Q: What does r2SCAN+rVV10 give for the band of the bend of OH bonded to Ga and In (mixed with the bend of OH bonded to two Zn; the 3rd highest in wavenumber of 4 such; one mode per cell) at the reacting site after the step O-H* + O-WF5* → (O)2WF4* + HF (earlier: WF6 binds at O-H and loses F as HF) on amorphous InGaZnO4 with 6.9 OH per nm² (1.2 nm² cell) (remark: not checked against measurements; one small patch, and a learned potential made the glass; the product may have lower forms)?
A: The infrared intensity I⊥ (per cell, field perpendicular to the surface plane) is 0.2 km/mol.

Task: estimate the r2SCAN molecular dynamics result for one impact of a neutral 25 eV Ar atom on uncovered Al(111) substrate (incident perpendicular to a 0 K slab, targeted 0.1 Å from the uppermost Al atom, undeflected path passing 0.10 Å from a top Al atom and 1.54 Å from one 2.5 Å below the top, depths positive below and negative above the uppermost host atom) (remark: one trajectory, not a mean).
Answer: projectile dNN (t = 68.5 fs) 2.98 angstrom, projectile dNN (t = 111.9 fs) 3.28 angstrom, projectile dNN (t = 154.7 fs) 3.45 angstrom, projectile dNN (t = 197.6 fs) 3.42 angstrom, projectile dNN (t = 256 fs) 3.85 angstrom and projectile dNN (t = 283.3 fs) 4.10 angstrom

Q: What does PBEsol give for Al-doped polar orthorhombic Hf₀.₂₅Zr₀.₇₅O₂ (Pca2₁) with Al on 6.25% of cation sites and charge-compensating vacancies on 1.56% of O sites (σ = 0, single SQS configuration, Zr₂₃Hf₇Al₂O₆₃) (remark: not checked against measurements)?
A: The unit-cell parameter a is 5.236 angstrom, the lattice constant b is 5.025 angstrom and the lattice constant c is 5.052 angstrom.

Q: What does DD-r2SCAN give for F on N's site next to Ge on Ga's site in wurtzite GaN (space group P63mc) (net spin 0 μB at charge +3 and 1 μB at charge +2) (remark: one charge is never the lowest (negative U); the pair isn't bound at some charges; one vibration describes it poorly; from an extrapolated curve; such barriers missed their lab check, and real ones can be far lower)?
A: The ΔEb for electron capture, q = +3 (classical, from potential energy curves along the configuration coordinate) is 0.00 eV, the Marcus barrier height for electron trapping at the defect with charge +3 is 0.02 eV and the Marcus hole-capture barrier, q = +2 is 0.00 eV.

Q: What does r2SCAN give for I at a vacancy trap on the Al sublattice of intermetallic NiAl (space group Pm3̄m, No. 221) (remark: not checked against measurements; the lowest interstitial has a host atom off its site, which may take a high barrier to reach; the small cell strains the interstitial, raising its energy; the lone vacancy reconstructs, with one Ni atom moved from its own site to a site of Al)?
A: The log10 of the vacancy-to-host-atom ratio at which half of the iodine is trapped at 100 °C is -92.4, the log10 of the vacancy-to-host-atom ratio at which half of the iodine is trapped at 400 °C is -50.1 and the log10 of the vacancy-to-host-atom ratio at which half of the iodine is trapped at 800 °C is -30.5.

Task: estimate the HSE06 on r2SCAN geometries result for tin-doped AlP (F-43m) with a dopant concentration of 3.8×10²⁰ atoms/cm³ (1.56% of the aluminum replaced) (periodic dopants in the neutral charge state, lattice vectors of the r2SCAN-relaxed undoped host, spin-orbit effects omitted) (remark: this method missed its lab check).
Answer: computed Eg(charged) − Eg(neutral) for the undoped host with as many extra electrons in jellium -0.024 eV, electron optical effective mass (undoped host, same electron concentration, jellium background) 0.371 m₀ and bare plasma energy of the jellium-doped host at the same electron density 1.19 eV

Q: What does PW6B95-D3(BJ)//ωB97X-D3(BJ) give for the reactant complex of the gas-phase ligand exchange TiHCl3 + BH3 → TiH2Cl2 + BH2Cl (singlet) (remark: not checked against measurements)?
A: The ΔH_298 with respect to the isolated reactants is -194.5 kJ/mol.

Task: estimate the r2SCAN ΔSCF on r2SCAN+rVV10 geometries result for a Hf atom (in C11H24HfN3, which has no bond to the surface; bonded to 3 N and 5 C) of reacted HfCp(NMe2)3 (turned into C11H24HfN3 (with H from the slab, with no bond to the surface)) on TiN(111) covered by 2/3 ML O + 1/3 ML OH, both on the N sites that continue the bulk lattice (adsorbed at an areal density of 0.62/nm²) (remark: not checked against measurements; an idealized termination; other products may be lower; less sure for a transition metal in a compound).
Answer: initial-state part of the Hf 4f7/2 shift (relative to Hf bonded to 3 N and 5 C in gaseous HfCp(NMe2)3, after adding the adsorbate-free surface's work function) 2.08 eV

Task: estimate the HSE06 on r2SCAN geometries result for decohesion between adjacent (100) planes in aluminum antimonide AlSb (space group F4̄3m, No. 216) (cleaved between atomic layers 1.54 Å apart, one surface Al-terminated and the other Sb-terminated) (remark: not checked against measurements; the clean faces are a reconstruction, which may need heat to form; may depend on the slab's thickness).
Answer: Griffith work of fracture after relaxation in a 1×1 in-plane cell (both fracture surfaces together) 2.85 J/m^2

Q: What does HSE06 give for Al on Si's site next to Si on Hf's site in HfSiO4 (space group I41/amd) (charge -2, spin 1/2, about C1 symmetry, nucleus: Si with 3 O at 1.67 to 1.77 Å, part of the defect and with the most spin) (remark: the isotropic part lacks core polarization)?
A: The smallest-magnitude principal value of the ²⁹Si hyperfine tensor is -2348 MHz, the ²⁹Si A-tensor principal component of second-largest magnitude is -2351 MHz and the largest-magnitude principal value of the ²⁹Si hyperfine tensor is -2511 MHz.

Task: estimate the PBEsol ΔSCF on r2SCAN+rVV10 geometries result for a surface O atom (bonded to 3 Zn, and to Sn of the adsorbate; 0.1 Å below the adsorbate-free surface's top heavy atom) beside the adsorbed product of the step Sn(NMe2)4 → Sn(NMe2)3* + NMe2* on wurtzite (B4) ZnO with a bare (101̄0) surface (adsorbed at an areal density of 0.75/nm²) (remark: its lab check passed, but had no case like this; the product may have lower forms).
Answer: EB(O 1s) (adsorbate-free surface E_vac = 0, calibrated to one experimental line) 535.63 eV and EB(O 1s) − EB(substrate O 1s) 0.02 eV

Q: What does CCSD(T)//ωB97X-D3(BJ) give for the removal of NO from gaseous Co(CO)₃(NO) to leave Co(CO)₃ (remark: not checked against measurements; some of this molecule's thresholds have a large triples correction; spin-contaminated)?
A: The 0 K bond dissociation energy is 2.27 eV.

Task: estimate the HSE06 result for O interstitial near the amorphous Al₂O₃/amorphous InGa₃Zn₂O₈ interface (depth 4.4 Å in amorphous InGa₃Zn₂O₈ measured from interface 1, bonds to 1 In and 2 O in the +2 charge state and to 1 Ga, 1 In and 1 Zn in the -2 state) (remark: one site in one model; its depth differs with its charge).
Answer: total spin magnetization in charge state +1 1 Bohr magnetons, shortest bond distance from the O atom, to a neighboring O, charge state +1 1.299 angstrom, IAO-based partial atomic charge on O at total charge +1 -0.20 e and maximum Hirshfeld spin moment on a single atom (O), charge state +1 0.53 Bohr magnetons

Task: estimate the r2SCAN on r2SCAN+rVV10 geometries result for a Cl atom (bonded to Mo, and to Ta of the surface; Cl-Mo 2.52 Å, Cl-surface Ta 2.46 Å; one of 2 alike) of intact adsorbed MoCl5 on bare cubic TaN(100), distorted (coverage 0.65 per nm²) (remark: the thin slab distorts; the surface is metastable, as it has a lower form; may be in another magnetic state).
Answer: ground-state partial charge on Cl from Bader analysis -0.60 e, Bader charge of Cl with the core hole (hole charge included) -0.01 e and gain in QTAIM electron population of the adsorbate due to the core hole (exaggerates the charge transfer) 0.63

Task: estimate the LDA result for a bilayer of GaSe-type GaInSe2 (Se-Ga-In-Se from the bottom) sliding from AbbA BaaB to AbbA CbbC stacking (stacking order: bottom → top, anions: uppercase) (remark: not checked against measurements; the LDA lacks long-range dispersion).
Answer: interlayer binding energy (in AbbA CbbC stacking) 9.61 meV/Å²

Q: What does LC-ωPBE-D3(BJ)/SMD//B3LYP-D4 give for the aqueous oxidation of the Si-Sn bond of SiH2(OH)-SnH3 (a cluster model of SiGeSn) by H2O2 (3 further explicit waters, etchant at 1 mol/L, multistep oxidation) (remark: this method missed its lab check; the change with temperature is unreliable)?
A: The log10 of the pseudo-first-order Eyring rate constant per bond in s⁻¹ at 80 °C and 1 mol/L etchant is -2.1.

Task: estimate the r2SCAN result for an In atom (bonded to 5 O; 3.94 Å from the defect) at an O vacancy holding one H (charge -1; as H on metal; the missing O was bonded to 3 Zn; nearest metals Zn at 1.7 Å, Zn at 1.7 Å, Zn at 2.8 Å, Zn at 3.1 Å and In at 3.1 Å) in amorphous In-Zn-O with In:Zn = 1:2 (remark: not checked against measurements; a learned potential made the glass; it may ionize in a larger cell; metals trap two of the electrons, and in HSE06 such forms are almost never as stable as charge +1; includes a lasting rearrangement of the glass; without the cell's charged background, about 0.2 eV higher per unit of positive charge; with the core hole its sign may differ).
Answer: initial-state In 1s core-level binding energy shift relative to the In average in the defect-free film -0.20 eV and initial-state In 1s core-level binding energy shift relative to the same atom in the defect-free structure -0.70 eV

Task: estimate the r2SCAN+rVV10 result for the band of the Si-O stretch of O bonded to Ru and Si (one mode per cell) at the reacting site before the step O-Ru(C5H5)(CO)2* + H2O → O-Ru(OH)(CO)2* + CpH (earlier: RuCpEt(CO)2 binds at O-H and loses Et as C2H6) on α-cristobalite SiO₂(101) slab bearing 4.9 single silanols (≡Si-OH) per square nanometer of surface (simulation cell of 1.6 nm²).
Answer: ⟨d⟩ of the stretching bonds 1.601 angstrom and longitudinal Cartesian force constant between the bonded atoms 29.4 eV/Å²

Q: What does RPBE//r2SCAN+rVV10 give for the reaction Cu(acac)2 → Cu(acac)* + acac* (dissociative adsorption) on Mo(110) surface, no adsorbates or surface termination groups (surface supercell of 1.12 nm²) (remark: r2SCAN+rVV10 missed its lab check on barriers; a higher saddle may lie on the way; a lower path may exist; crowded by its periodic images; the saddle covers only a later part of the step; the saddle covers only part of the step; the saddle may be that of another motion)?
A: The reverse barrier is 0.57 eV.

Task: estimate the rev-vdW-DF2 result for the reaction of adsorbed MoO₂Cl₂ with adsorbed SiI₃ to adsorbed MoO₂Cl and adsorbed SiClI₃ on Mo/Si-terminated tetragonal MoSi₂(110).
Answer: d(Mo–Cl) at the transition state for the bond being cleaved 3.45 angstrom, d(Cl–Si) at the transition state for the incipient bond 2.59 angstrom, transition-state imaginary-mode wavenumber with immobile slab atoms, sign dropped 35 1/cm, transition-state net Bader charge of the adsorbate -2.13 e and ΔZPE‡ (forward) -0.02 eV

Q: What does rev-vdW-DF2 give for the band of the bend of SiH bonded to Ge and two Si (2 modes per cell) beside the reacting site before the step GeH4(g) → GeH3* + H* (at two bonded surface atoms (bare Ge and bare Ge)) on Si(110) surface with all other sites capped by H (simulation cell of 1.3 nm²) (remark: not checked against measurements)?
A: The infrared intensity I⊥ (per cell, field perpendicular to the surface plane) is 1.3 km/mol.

Q: What does HSE06 ΔSCF give for an Al atom (bonded to 3 O at 1.72 to 1.97 Å and 1 Al at 2.57 Å; 2.6 Å from the defect's centre; 0.7 Å into the amorphous Al2O3 from the interface) at an O vacancy with added H (charge -1; 1.4 Å into the amorphous Al2O3 from the interface) in a stack of amorphous Al2O3 on amorphous SiO2 (remark: atoms' shifts narrowly missed their lab check; one small model of the interface; includes a wider rearrangement of the stack; the frozen core made Al's shifts 12% off in test molecules)?
A: The Al 2p chemical shift from the average binding energy in the bulk-like region of the amorphous Al₂O₃ in the absence of the defect is -1.09 eV.

Task: estimate the optB88-vdW on rev-vdW-DF2 geometries result for an ordered monolayer of the phosphonic acid C18H39O3P (R-PO(OH)2 → RPO3H* + ½ H2, R = octadecyl) on bare Ru(0001) (3.97 molecules per nm², 1 per cell) (remark: not checked against measurements).
Answer: ΔE_rxn per molecule (vs uncoated surface + gas, negative if favourable) -4.20 eV

In experiments on Ni (Fm-3m), the work function is 5.35 eV.
Task: estimate the LDA on rescaled PBEsol geometries result for Ni(112) (space group Fm3̄m, No. 225) (stepped surface with (111) terraces, unreconstructed) (remark: not checked against measurements).
Answer: E_vac − EF 5.19 eV

Q: What does r2SCAN with half a core hole give for an O atom (of a hydroxyl; neighbours Zn at 2.01 Å (which has 4 O), Zn at 2.08 Å (4 O), Zn at 2.14 Å (5 O); H at 0.974 Å; 0.97 Å from the defect) at interstitial H (charge +1; as a hydroxyl; nearest metals Zn at 2.5 Å, Zn at 2.5 Å, Zn at 2.5 Å, Zn at 2.6 Å and Zn at 2.8 Å) in amorphous In-Ga-Zn-O (In:Ga:Zn = 5:1:6) (1 eV broadening applied, energy calibrant: measured ZnO peak) (remark: such values missed their lab check; a learned potential made the glass; includes a lasting rearrangement of the glass)?
A: The photon energy at which the O K-edge absorption cross section first reaches 0.25 Mb is 534.36 eV, the O K-edge absorption centroid position in the 528–548 eV window is 539.80 eV and the O K-edge absorption peak energy (single peak) is 539.1 eV.

Q: What does PBEsol on HSE06 geometries give for the C–Ti complex (C(Si)–Ti(Si)) in 4H-SiC (4H polytype, charge -1, spin 1/2, on the quasi-cubic site of Si and the quasi-cubic site of Si, about C1 symmetry, nucleus: Ti with 4 C at 2.05 to 2.10 Å, part of the defect and with the most spin)?
A: The ∫(ρ↑ − ρ↓) dV over the atom's Voronoi cell is 0.498 electrons.

Q: What does r2SCAN give for decohesion between adjacent (001) planes in titanium nitride Ti₂N (space group P4₂/mnm, No. 136) (anti-rutile-type structure) (remark: this method missed its lab check; r2SCAN probably overstates the clean faces' magnetism; leaves out plastic flow and lattice trapping)?
A: The minimum Griffith mode-I fracture toughness over crack-front directions is 1.52 MPa m^0.5 and the ideally brittle (Griffith) mode I toughness, maximised over crack front orientation is 1.54 MPa m^0.5.

Task: estimate the r2SCAN + transition-state theory result for an O vacancy holding one H in amorphous In-Zn oxide (In:Zn = 1:5) (mean across sites) (remark: a learned potential made the glass; not checked against measurements; in r2SCAN it would probably ionise first at some sites).
Answer: lg(k/s⁻¹) at 100 °C of the lowest-barrier reaction turning metal-bound H into hydroxyl, q = +1 -2.0

Task: estimate the RPBE//rev-vdW-DF2 result for cyclo[CH(SiI₃)CHCHCHCH]* dissociating to (Cp)* + SiI₃* on the silicon/titanium-terminated C54-TiSi₂(131) surface (axes a < b < c) (remark: not checked against measurements).
Answer: reaction energy relative to isolated adsorbed species, without coadsorbate interactions -2.30 eV

Task: estimate the HSE06-D3//r2SCAN+rVV10 result for MeOH adsorbed on fluorinated α-Al2O3(1-102), with 8.2 terminal F and 8.2 bridging F per nm² (coverage 0.82 per nm², intact) (remark: not checked against measurements; the surface is metastable, as it has a lower form; a bond of the surface opens).
Answer: Ead (negative values indicate attraction to the surface) -2.07 eV

Task: estimate the rev-vdW-DF2 result for the elementary step SiCl₂CH₃* + * → CH₃* + SiCl₂* on Si-terminated Mo₅Si₃(110) (remark: this method missed its lab check).
Answer: reaction barrier measured from the adsorbed reactant 1.21 eV

Task: estimate the DLPNO-CCSD(T)/CBS//B3LYP-D4 plus ωB97M-V/SMD solvation result for cleavage of SiH₂(NH₂)-H at its Si-H bond by the OH⁻ anion in water, a cluster model of hydrogen-rich nitride or polysilazane (extra explicit waters: 3, etchant: 1 M, mechanism: associative) (remark: this method missed its lab check).
Answer: effective activation Gibbs energy at 25 °C (maximum rise above the lowest preceding minimum, reactants included) 49.8 kJ/mol and log10 of the pseudo-first-order Eyring rate constant per bond in s⁻¹ at 25 °C and 1 mol/L etchant 4.1